Within HSE06 with spin-orbit coupling, Ca8YBiS4F14 [P4mm] is found to have an E_g (HSE06+SOC) of 0.52 eV, a HSE06 spin splitting at the valence band maximum of 0.000 meV, a coefficient of the k-linear term in the valence-band-edge spin splitting calculated with HSE06 of 0.02 eV Å, a HSE06 Rashba fraction of the VBM spin texture of 0.00 %, a HSE06 spin splitting at the conduction band minimum of 35 meV and a linear-in-k spin-splitting parameter of the conduction band edge from HSE06 of 1.34 eV Å.

Ge4AsTe4 [Cm] was studied in HSE06 with spin-orbit coupling, where its E_g (HSE06+SOC) equals 0.44 eV, its HSE06 spin splitting at the valence band maximum equals 175 meV, its HSE06 spin splitting at the conduction band minimum equals 27 meV, its linear-in-k spin-splitting parameter of the conduction band edge from HSE06 equals 0.79 eV Å, its Rashba character of the spin texture around the conduction band minimum in HSE06 equals 91 % and its proportion of conduction band edge spin polarization along one axis, HSE06 hybrid functional equals 69 %.